Crystal	System	Method	Remark	log10 of the equilibrium fractional coverage by the intact molecule at 250 °C, ignoring reactions
methylated amorphous SiO2 as a model for SiOCH, with 2.8 Si–CH3 nm⁻² and 1.4 OH nm⁻²	tricarbonyl(trimethylenemethane)ruthenium adsorbed on a full inhibitor layer of tris(dimethylamino)(methyl)silane (bound by SiMe(NMe2)3 + H* → SiC5H15N2* + C2H7N; 0.7 per nm²), 1.45 nm² cell, gas at 10 Pa	transition-state theory on ωB97M-V//r2SCAN+rVV10	not checked against measurements; one patch of a glass that a learned potential made; the slab may have a lower form; with estimated vibrations	-8.8
NH2/NH-terminated amorphous Si3N4 (4.3 NH2/nm², 4.3 NH/nm²)	(tert-butyl)(dimethylamino)dimethylsilane adsorbed, 1.16 nm² cell, gas at 10 Pa	transition-state theory on optB88-vdW//r2SCAN+rVV10	not checked against measurements; one patch of a glass that a learned potential made; the slab has a lower form	-7.0